DFT results

formula & system & method & remark & diagonal component of the surface stress tensor along the 6.73 Å cell edge (tension positive) [N/m] & surface stress ⊥ 6.73 Å cell edge (+ tensile, − compressive) [N/m] & absolute off-diagonal component of the surface stress tensor, with one axis along the 6.73 Å cell edge [N/m] \\
\hline
substrate-free Hf0.5Zr0.5O2 film 5 cation layers thick, cut parallel to the (-111) plane of the monoclinic P21/c crystal & Hf/Zr alternating plane by plane, 1×2 in-plane cell, unpassivated & r2SCAN+rVV10 & not checked against measurements & 3.76 & 2.26 & 0.12 \\